r²SCAN+rVV10 gives tetraarsenic trisulfide (As4S3) (space group R3m, rhombohedral) a lattice energy of 105.7 kJ/mol.
r²SCAN+D3 predicts that carbon dioxide phase III has a lattice energy of 27.7 kJ/mol.